[PET-MAD-S 1.6 (machine-learned potential)] Lu6Te2S in C2/m (remark: without LO-TO splitting): highest-frequency Γ mode without LO–TO splitting = 242 cm-1
[r²SCAN] Zr4Pd4In2BiSb in I-4, +1% biaxial strain parallel to (001): E_strain = 2.489 meV atom⁻¹, mean in-plane normal stress in the tension-positive convention = 1.826 GPa
[SCAN] Pb2MnGa2O6 in R-3m, P = 5 GPa: magnetic moment = 0.42 μB/atom
[GGA-PBEsol] Zr4PdPtNi2Si4 in Pm: E_f = -0.89 eV atom⁻¹